DFT results

Crystal  System  Functional  Remark  Result
MoOCl<sub>4</sub> at the OH-terminated 4H-SiC(0001) surface, one OH per topmost Si  coverage 1.02 per nm², intact  rev-vdW-DF2//r2SCAN+rVV10  not checked against measurements; the gap nearly closes, so it's sensitive to the cell and method; an idealized termination  adsorption energy E<sub>ads</sub> (negative = exothermic) -0.48 eV
CH<sub>3</sub>C(CH<sub>2</sub>)C(CH<sub>2</sub>)CH<sub>2</sub>/RuAl(100) (Al-terminated)  -  r2SCAN+rVV10//rev-vdW-DF2  the same calculation in rev-vdW-DF2 missed its lab check  formation energy w.r.t. CH<sub>4</sub>(g) + H<sub>2</sub>(g) 5.21 eV